{"formula": "RuBiO3", "sg": "P4mm", "xc": "GGA-PBEsol", "electronic density of states near the Fermi level (within about 0.4 eV) [states/eV per atom]": 0.549}
{"formula": "Ru5GeSi2", "sg": "P2/m", "case": "-1% biaxial strain in the (100) plane", "xc": "RPBE", "remark": "doubtful: the average over energy may be far from the value at the Fermi level itself, and can even change the other way", "electronic density of states near the Fermi level (within about 0.4 eV) [states/eV per atom]": 0.760}
{"formula": "Rb2Cs2NCl", "sg": "Pm", "xc": "r2SCAN+rVV10", "electronic density of states near the Fermi level (within about 0.4 eV) [states/eV per atom]": 0.225}
{"formula": "BiSnNi2", "sg": "P-6m2", "case": "at 16 GPa", "xc": "LDA", "electronic density of states near the Fermi level (within about 0.4 eV) [states/eV per atom]": 0.473}
{"formula": "NbZr2SiO8", "sg": "Cmmm", "xc": "r²SCAN", "remark": "doubtful", "electronic density of states near the Fermi level (within about 0.4 eV) [states/eV per atom]": 0.214}
{"formula": "ZrTiSe3Te", "sg": "P21/m", "xc": "GGA-PBE", "electronic density of states near the Fermi level (within about 0.4 eV) [states/eV per atom]": 0.313}
{"formula": "Mn2Nb Laves phase", "xc": "TPSS", "electronic density of states near the Fermi level (within about 0.4 eV) [states/eV per atom]": 1.397, "spin polarization P close to the Fermi level [%]": 2.82, "highest spin moment of any atom [μ_B]": 0.926}
{"formula": "TiIr3O8", "sg": "C2/m", "case": "at 5 GPa", "xc": "GGA-PBE", "electronic density of states near the Fermi level (within about 0.4 eV) [states/eV per atom]": 0.402}
{"formula": "Sn2Si4C3Ge3", "sg": "P3m1", "xc": "GGA-PBEsol", "electronic density of states near the Fermi level (within about 0.4 eV) [states/eV per atom]": 0.220}
{"formula": "o-Ni4B3", "xc": "r²SCAN", "electronic density of states near the Fermi level (within about 0.4 eV) [states/eV per atom]": 0.326}
{"formula": "CoNi7Si3Ge", "sg": "Pm", "case": "-1.2% uniaxial strain along [001]", "xc": "GGA-PBEsol", "electronic density of states near the Fermi level (within about 0.4 eV) [states/eV per atom]": 0.437, "ΔE vs. the undeformed cell [meV/atom]": 1.194, "σ (uniaxial, tension positive) [GPa]": -2.997}
{"formula": "Hf4Co4Ge7", "sg": "I4/mmm", "case": "+1% biaxial strain in the (001) plane, other dimensions held", "xc": "GGA-PBE", "remark": "doubtful: the average over energy may be far from the value at the Fermi level itself, and can even change the other way", "electronic density of states near the Fermi level (within about 0.4 eV) [states/eV per atom]": 0.573}
{"formula": "Zr2HfN3", "sg": "C2/m", "case": "-3% uniaxial strain along [001], other dimensions held", "xc": "r²SCAN", "electronic density of states near the Fermi level (within about 0.4 eV) [states/eV per atom]": 0.301, "ΔE vs. the undeformed cell [meV/atom]": 16.88, "σ (uniaxial, tension positive) [GPa]": -15.46}
{"formula": "W2Nb2S7Se", "sg": "P3m1", "case": "+3% uniaxial strain along [1-100]", "xc": "MS2", "remark": "doubtful", "electronic density of states near the Fermi level (within about 0.4 eV) [states/eV per atom]": 0.352}
{"formula": "VO2", "sg": "I4/mmm", "case": "+3% uniaxial strain along [001], other dimensions held", "xc": "GGA-PBEsol", "electronic density of states near the Fermi level (within about 0.4 eV) [states/eV per atom]": 0.481, "spin polarization P close to the Fermi level [%]": 59.71, "highest spin moment of any atom [μ_B]": 0.736, "ΔE vs. the undeformed cell [meV/atom]": 8.011, "σ (uniaxial, tension positive) [GPa]": 3.833}
{"formula": "Al6Cu3IrRu4", "sg": "Amm2", "case": "+0.5% biaxial strain in the (001) plane", "xc": "r²SCAN", "electronic density of states near the Fermi level (within about 0.4 eV) [states/eV per atom]": 0.456, "ΔE vs. the undeformed cell [meV/atom]": 0.753, "average in-plane stress (σxx + σyy)/2 (tensile > 0) [GPa]": 1.873}
{"formula": "WTiV2O8", "sg": "C2/m", "case": "+1.5% uniaxial strain along [100]", "xc": "GGA-PBE", "electronic density of states near the Fermi level (within about 0.4 eV) [states/eV per atom]": 0.512, "spin polarization P close to the Fermi level [%]": 72.95, "highest spin moment of any atom [μ_B]": 1.501, "ΔE vs. the undeformed cell [meV/atom]": 1.022, "σ (uniaxial, tension positive) [GPa]": 2.244}
{"formula": "HfWO4", "sg": "Pmn21", "case": "+1.2% biaxial strain in the (001) plane", "xc": "LDA", "electronic density of states near the Fermi level (within about 0.4 eV) [states/eV per atom]": 0.387}
{"formula": "Sn2ReTaS8", "sg": "Pmm2", "xc": "PBE+D3(BJ)", "electronic density of states near the Fermi level (within about 0.4 eV) [states/eV per atom]": 0.325}
{"formula": "Hf3C2N", "sg": "C2/m", "xc": "vdW-DF-C09", "electronic density of states near the Fermi level (within about 0.4 eV) [states/eV per atom]": 0.193}
{"formula": "SnCoAg2O4", "sg": "C2/m", "case": "spins alternating (010) planes", "xc": "LDA", "remark": "doubtful", "electronic density of states near the Fermi level (within about 0.4 eV) [states/eV per atom]": 0.521}
{"formula": "RuNbN2", "sg": "P2/m", "xc": "r²SCAN", "electronic density of states near the Fermi level (within about 0.4 eV) [states/eV per atom]": 0.409}
{"formula": "Pb4Zn4CoY2", "sg": "Pmm2", "case": "+1% biaxial strain in the (010) plane", "xc": "GGA-PBE", "electronic density of states near the Fermi level (within about 0.4 eV) [states/eV per atom]": 0.506, "ΔE vs. the undeformed cell [meV/atom]": 1.352, "average in-plane stress (σxx + σyy)/2 (tensile > 0) [GPa]": 0.859}
{"formula": "Sn2CoCr", "sg": "P2/m", "xc": "r²SCAN", "electronic density of states near the Fermi level (within about 0.4 eV) [states/eV per atom]": 0.525, "spin polarization P close to the Fermi level [%]": -11.82, "highest spin moment of any atom [μ_B]": 3.128}